Calculated properties

| compound | space group | functional | result |
|---|---|---|---|
| C$_{10}$H$_{10}$N$_{2}$S$_{6}$Zn | C2/c | r²SCAN+rVV10 shifted to the HSE06 gap | principal refractive index at 589 nm (axis inclined 15° to c) 1.84; refractive index at 589 nm for light polarized along b 2.04; index of refraction at 589 nm along a principal axis tilted 38° from a 2.12 |
| CaLa$_{2}$SnO$_{6}$ | R3 | r²SCAN shifted to the HSE06 gap | refractive index at 589 nm (E ⊥ c) 2.03; refractive index n$_{c}$ at 589 nm 1.96 |